DFT results

According to r²SCAN+rVV10//rev-vdW-DF2, the reaction SiH3Cl* → SiH2Cl* + H* on Si-terminated C54-TiSi2(111) precovered with 4.4 CH3CH(CH3)O per nm² (1.36 nm² cell) (remark: the same calculation in rev-vdW-DF2 missed its lab check on clean surfaces' barriers; the layer has a lower arrangement that the search missed; the surface itself rearranges; counts from the reactant's rearranged layer; the top may be too high, as its layer is in a higher form than the reactant's; the search may have missed a lower arrangement of the layer; any barrier to entering the layer is left out) has a transition-state level on the energy profile, with the gas-phase reactant as zero of 0.21 eV.
According to r²SCAN+rVV10//rev-vdW-DF2, the reaction Ti(N(CH3)2)2Cl2* → Ti(N(CH3)2)2Cl* + Cl* on Al-terminated γ-TiAl(110) precovered with 5.8 C2H5 per nm² (surface cell area 1.37 nm²) (remark: the same calculation in rev-vdW-DF2 missed its lab check on clean surfaces' barriers; the barrier may be too high, as the path starts above the reactants' lowest state; the surface itself rearranges; the energy of spin polarization is rev-vdW-DF2's; the program warned about an electronic state; the layer rearranges into a higher form than its reference, and a lower one may exist; may include a further rebuilding of the surface; the slab's lower magnetic state isn't used) has a transition-state level on the energy profile, with the gas-phase reactant as zero of 0.46 eV.
According to RPBE//rev-vdW-DF2, Ru(C₆H₆)(chd)* → Ru(cyclo[CCHCHCHCHCH])(chd)* + H* on the Ru(101̄5) surface carrying 5.9 adsorbed CO per nm² (1.69 nm² cell, chd: 1,3-cyclohexadiene) (remark: any barrier to entering the layer is left out) has a transition-state level on the energy profile, with the gas-phase reactant as zero of 0.50 eV.
According to r²SCAN+rVV10//rev-vdW-DF2, the reaction Rh(acac)(cod)* → Rh(cod)* + acac* on Rh(111) precovered with 7.6 O per nm² (1.57 nm² cell, acac: acetylacetonate, cod: 1,5-cyclooctadiene) (remark: the same calculation in rev-vdW-DF2 missed its lab check on clean surfaces' barriers; the layer has a lower arrangement that the search missed; the layer rearranges into a higher form than its reference, and a lower one may exist; the search may have missed a lower arrangement of the layer; the slab's lower magnetic state isn't used) has a transition-state level on the energy profile, with the gas-phase reactant as zero of -1.25 eV.
According to optB88-vdW//rev-vdW-DF2, the reaction Ni(CH2CHCH2)(Cp)* → Ni(CH2CCH2)(Cp)* + H* on Ni-terminated δ-Ni2Si(100) (axes b < a < c) precovered with 22.9 Ni per nm² (surface cell area 1.05 nm²) (remark: the same calculation in rev-vdW-DF2 missed its lab check on clean surfaces' barriers; the program warned about an electronic state) has a transition-state level on the energy profile, with the gas-phase reactant as zero of -2.73 eV and a change in transition-state energy from the clean surface, with both energies relative to the gas of -1.28 eV.
At the optB88-vdW//rev-vdW-DF2 level, the reaction Al(CH3)2Cl* → Al(CH3)2* + Cl* on Al-terminated RuAl(100) precovered with 16.7 O per nm² (1.07 nm² cell) (remark: the same calculation in rev-vdW-DF2 missed its lab check on clean surfaces' barriers; the layer has a lower arrangement that the search missed; the surface itself rearranges; counts from the reactant's rearranged layer; any barrier to entering the layer is left out) shows a transition-state level on the energy profile, with the gas-phase reactant as zero of -2.58 eV.
At the optB88-vdW//rev-vdW-DF2 level, the reaction Si₃H₈* → SiH₃SiH₂SiH₂* + H* on Si-terminated NbSi₂(101̄2) precovered with 7.8 CH₃O per nm² (surface cell area 1.53 nm²) (remark: the same calculation in rev-vdW-DF2 missed its lab check on clean surfaces' barriers; the barrier may be too high, as the path starts above the reactants' lowest state; the surface itself rearranges; the layer rearranges into a higher form than its reference, and a lower one may exist) shows a transition-state level on the energy profile, with the gas-phase reactant as zero of 1.40 eV.
At the RPBE//rev-vdW-DF2 level, Mo(acac)3* -> Mo(CH₃C(O)CC(CH₃)O)(acac)2* + H* on Mo(110), C₂H₅ precoverage 3.4 per nm² (1.75 nm² cell, acac: acetylacetonate) shows a transition-state level on the energy profile, with the gas-phase reactant as zero of 2.32 eV and a change in transition-state energy from the clean surface, with both energies relative to the gas of 3.68 eV.
According to optB88-vdW//rev-vdW-DF2, the conversion of surface-bound HCOOH to surface-bound HCOO and one H adatom on Ir(211) with acac preadsorbed at an areal density of 1.6 nm⁻² (1.82 nm² cell, acac: acetylacetonate) (remark: the same calculation in rev-vdW-DF2 missed its lab check on clean surfaces' barriers; the layer has a lower arrangement that the search missed; counts from the reactant's rearranged layer; the top may be too high, as its layer is in a higher form than the reactant's; the search may have missed a lower arrangement of the layer; any barrier to entering the layer is left out) has a transition-state level on the energy profile, with the gas-phase reactant as zero of -0.74 eV.
At the RPBE//rev-vdW-DF2 level, the reaction TaF₅* → TaF₄* + F* on Si-terminated TaSi₂(101̄2) precovered with 6.5 CH₃ per nm² (surface cell area 1.53 nm²) (remark: the surface itself rearranges; the layer rearranges into a higher form than its reference, and a lower one may exist; getting through the layer probably has a higher barrier) shows a transition-state level on the energy profile, with the gas-phase reactant as zero of 1.71 eV.
At the RPBE//rev-vdW-DF2 level, the reaction ScCp2Cl* → Sc(cyclo[CCHCHCHCH])CpCl* + H* on Al/Sc-terminated Al3Sc(111) precovered with 3.4 CH3CH(CH2)CH3 per nm² (2.03 nm² cell) shows a transition-state level on the energy profile, with the gas-phase reactant as zero of 3.93 eV.
According to rev-vdW-DF2, SiH₃CH₃(ads) → CH₃(ads) + SiH₃(ads) on the Si-terminated (111) surface of NiSi₂ at a CH₂CHCH₂ precoverage of 5.2 nm⁻² (surface cell area 1.15 nm²) (remark: this method missed its lab check on clean surfaces' barriers; the layer has a lower arrangement that the search missed; the barrier may be too high, as the path starts above the reactants' lowest state; the layer rearranges into a higher form than its reference, and a lower one may exist; the search may have missed a lower arrangement of the layer) has a transition-state level on the energy profile, with the gas-phase reactant as zero of 3.03 eV.
According to optB88-vdW//rev-vdW-DF2, the reaction SiH3N(CH3)2* → N(CH3)2* + SiH3* on Ni/Si-terminated NiSi(111) precovered with 1.9 (EtCp) per nm² (surface cell area 1.54 nm²) (remark: the same calculation in rev-vdW-DF2 missed its lab check on clean surfaces' barriers; any barrier to entering the layer is left out) has a transition-state level on the energy profile, with the gas-phase reactant as zero of -0.55 eV.
According to rev-vdW-DF2, the reaction Si₃H₈* → SiH₃SiH₂SiH₂* + H* on Si-terminated tetragonal MoSi₂(112) precovered with 1.8 C₆H₆ per nm² (surface cell area 1.65 nm²) (remark: this method missed its lab check on clean surfaces' barriers; any barrier to entering the layer is left out) has a transition-state level on the energy profile, with the gas-phase reactant as zero of 0.06 eV.
At the rev-vdW-DF2 level, the reaction WO2Cl2* → WO2Cl* + Cl* on Si-terminated tetragonal WSi2(112) precovered with 12.9 O per nm² (1.24 nm² cell) (remark: this method missed its lab check on clean surfaces' barriers; the surface itself rearranges; may include a further rebuilding of the surface; any barrier to entering the layer is left out) shows a transition-state level on the energy profile, with the gas-phase reactant as zero of 0.03 eV.
According to RPBE//rev-vdW-DF2, the reaction SiI3N(CH3)2* → N(CH3)2* + SiI3* on Si-terminated Mo5Si3(110) (remark: the path may rise further; only an estimate, as no saddle converged) has a transition-state level on the energy profile, with the gas-phase reactant as zero of 0.41 eV.
At the optB88-vdW//rev-vdW-DF2 level, the reaction Ni(iPr-amd)2* → Ni(iPr-amd)* + iPr-amd* on Al/Ni-terminated NiAl(110) precovered with 3.0 C2H5 per nm² (1.64 nm² cell, iPr-amd: N,N'-diisopropylacetamidinate) (remark: the same calculation in rev-vdW-DF2 missed its lab check on clean surfaces' barriers; the surface itself rearranges; any barrier to entering the layer is left out; DFT didn't follow the whole path) shows a transition-state level on the energy profile, with the gas-phase reactant as zero of -1.58 eV.
At the optB88-vdW//rev-vdW-DF2 level, the reaction SiH3N(CH3)2* → N(CH3)2* + SiH3* on Co/Si-terminated CoSi(100) precovered with 1.9 (EtCp) per nm² (surface cell area 1.56 nm²) (remark: the same calculation in rev-vdW-DF2 missed its lab check on clean surfaces' barriers; only an estimate, as no saddle converged) shows a transition-state level on the energy profile, with the gas-phase reactant as zero of -0.63 eV.
According to RPBE//rev-vdW-DF2, the reaction CoH(PF3)4* → CoH(PF3)3* + PF3* on Co(0001) (remark: it probably has a faster way to split; the saddle is mainly another motion than the bond's breaking) has a transition-state level on the energy profile, with the gas-phase reactant as zero of 1.36 eV.
According to RPBE//rev-vdW-DF2, the reaction SiH3N(CH3)2* → N(CH3)2* + SiH3* on Si-terminated IrSi(011) (axes b < a < c) precovered with 2.5 CH2CHCH2 per nm² (surface cell area 1.57 nm²) (remark: the layer rearranges into a higher form than its reference, and a lower one may exist; the path may rise further; any barrier to entering the layer is left out; only an estimate, as no saddle converged) has a transition-state level on the energy profile, with the gas-phase reactant as zero of 1.65 eV.
According to RPBE//rev-vdW-DF2, the reaction Cu(hfac)(cod)* → Cu(cod)* + hfac* on Al-terminated θ-CuAl2(001) precovered with 3.8 CH3 per nm² (1.83 nm² cell, cod: 1,5-cyclooctadiene, hfac: hexafluoroacetylacetonate) (remark: the surface itself rearranges; the search may have missed a lower arrangement of the layer) has a transition-state level on the energy profile, with the gas-phase reactant as zero of -0.21 eV.
According to r²SCAN+rVV10//rev-vdW-DF2, the reaction SiH3N(CH3)2* → SiH2N(CH3)2* + H* on Ru/Si-terminated CsCl-type RuSi(110) precovered with 7.2 Cl per nm² (0.97 nm² cell) (remark: the same calculation in rev-vdW-DF2 missed its lab check on clean surfaces' barriers; the barrier may be too high, as the path starts above the reactants' lowest state; the surface itself rearranges; the layer rearranges into a higher form than its reference, and a lower one may exist) has a transition-state level on the energy profile, with the gas-phase reactant as zero of -0.86 eV and a change in transition-state energy from the clean surface, with both energies relative to the gas of 1.29 eV.
At the rev-vdW-DF2 level, the reaction SiH3N(CH3)2* → N(CH3)2* + SiH3* on Si-terminated Mo3Si(110) precovered with 3.7 N(CH3)2 per nm² (surface cell area 1.35 nm²) (remark: this method missed its lab check on clean surfaces' barriers; the layer rearranges into a higher form than its reference, and a lower one may exist; the search may have missed a lower arrangement of the layer; any barrier to entering the layer is left out) shows a transition-state level on the energy profile, with the gas-phase reactant as zero of 0.09 eV.